Al-doped 180° (100) domain wall (Al on the Zr site) in the polar orthorhombic Pca2_1 phase of ZrO₂, defect of charge -1 at (0, 0, 0) in paraelectric parent coordinates, one per 51 Å² of wall, tetragonal pattern unreversed, polar layers unshifted
functional: r2SCAN on r2SCAN+rVV10 geometries
remark: not checked against measurements; uncorrected for its images' field, which can attract the wall
size of its energy difference between the two domains: 0.009 eV

La in place of Hf paired with a vacancy of O at the 180° domain wall on (110) in polar orthorhombic (Pca21) Hf0.5Zr0.5O2, with the tetragonal pattern reversed and the polar layers in register, cations ordered in planes that alternate along c, charge +1, defect at (0, 0, 0) and (0.25, -0.25, -0.25) of the non-polar parent's cell, 3-fold O site, one defect per 74 Å² of wall
functional: HSE06 on r2SCAN+rVV10 geometries
remark: not checked against measurements; the defect changes its form as the wall passes; uncorrected for its images' field, which can attract the wall
size of its energy difference between the two domains: 0.245 eV

La-doped 180° (010) domain wall (La on the Hf site) in the polar orthorhombic Pca2_1 phase of HfO₂, same tetragonal pattern either side, aligned polar layers, biaxial strain of -2% across the polar axis, charge state -1, defect position (0, 0, 0) relative to the non-polar parent cell, one defect per 52 Å² of wall
functional: r2SCAN+rVV10
remark: not checked against measurements; uncorrected for its images' field, which can attract the wall
size of its energy difference between the two domains: 0.000 eV

Gd_Hf–V_O pair at the 180° domain wall lying in the (100) plane of the polar o-phase (Pca2₁) of Hf₀.₅Zr₀.₅O₂, tetragonal distortion pattern reversed, polar layers aligned, cation layers alternating along c, charge state +1, defect pair at (0, 0, 0) and (0.25, -0.25, 0.25) in the nonpolar parent cell, 3-fold coordinated O site, wall area 51 Å² per pair
functional: r2SCAN+rVV10
remark: not checked against measurements; uncorrected for its images' field, which can attract the wall
size of its energy difference between the two domains: 0.008 eV